La6Ru2In intermetallic (C2/m, No. 12) by r2SCAN => In quadrupolar coupling magnitude 70.6 MHz, position of the highest-frequency peak in the indium NQR spectrum 11.5 MHz
TaNiPd6 intermetallic (I4/mmm, No. 139) by r2SCAN => Ni quadrupolar coupling magnitude 18.8 MHz, position of the highest-frequency peak in the nickel NQR spectrum 9.38 MHz
SrCa2 (Immm) by r2SCAN => Ca quadrupolar coupling magnitude 0.111 MHz, position of the highest-frequency peak in the calcium NQR spectrum 0.023 MHz
In2GaSn3 intermetallic (Cmmm, No. 65) by r2SCAN => Ga quadrupolar coupling magnitude 19.4 MHz, position of the highest-frequency peak in the gallium NQR spectrum 10.6 MHz
cesium yttrium vanadium bromide (CsYVBr6) (P312, No. 149) by r2SCAN+U+rVV10 => Br quadrupolar coupling magnitude 87.4 MHz, position of the highest-frequency peak in the bromine NQR spectrum 45.3 MHz
Tl5I4Cl (I4) by r2SCAN+rVV10 => Cl quadrupolar coupling magnitude 0.642 MHz, position of the highest-frequency peak in the chlorine NQR spectrum 0.321 MHz
Mg4PdCu intermetallic (I422, No. 97) by r2SCAN => Pd quadrupolar coupling magnitude 144 MHz, position of the highest-frequency peak in the palladium NQR spectrum 43.3 MHz, principal component of the electric field gradient at the copper site -6.32 ×10²¹ V/m², copper electric field gradient (EFG) asymmetry parameter 0.00, Cu quadrupolar coupling magnitude 33.6 MHz, position of the highest-frequency peak in the copper NQR spectrum 16.8 MHz
barium indium germanide (BaIn6Ge2) (P4/mmm, No. 123) by r2SCAN => Ge quadrupolar coupling magnitude 25.3 MHz, position of the highest-frequency peak in the germanium NQR spectrum 4.21 MHz